Computed values

Crystal & Space group & Case & Method & Mean NN distance [angstrom] & Extent of the slab's atomic coordinates along the surface normal [angstrom] & Shortest nearest-neighbor distance [angstrom] \\
\hline
MgIn & No. 123 & (110) facet, film 9.1 angstroms in thickness & GGA-PBEsol & 3.147 & 6.999 & 3.147 \\
SnSiO$_4$ & No. 113 & (100) facet, film 6.7 angstroms in thickness & LDA & 1.781 & 6.456 & 1.678 \\
monoclinic AlGaO$_3$ & - & (100) facet, film 11.8 angstroms in thickness & GGA-PBE & 1.862 & 9.951 & 1.821 \\
CoNiGeSi & No. 4 & (001) facet, film 13.6 angstroms in thickness & GGA-PBEsol & 2.317 & 12.49 & 2.227 \\